Formula & Space group & Theory & Result \\
\hline
BaScHS2 & P4/mmm & r²SCAN & electric field gradient V$_{zz}$ at S -1.52 ×10²¹ V/m²; asymmetry parameter η of the S EFG tensor 0.50; absolute value of the nuclear quadrupole coupling constant of sulfur 2.55 MHz; highest pure quadrupole resonance frequency of sulfur 1.33 MHz \\
CuMg2Se3 & P63/mcm & r²SCAN & bare plasma frequency ω$_{pl}$ 3.25 eV; rms electron group velocity at E$_{F}$ 4.70 ×10⁵ m/s; λ × ρ$_{0}$ 22.7 ×10⁻¹⁶ Ω m²; smallest intraband plasma frequency 0.70 eV; maximum plasma frequency 3.94 eV; electrical resistivity times electron mean free path (ρ·λ) for transport along the best axis 15.4 ×10⁻¹⁶ Ω m² \\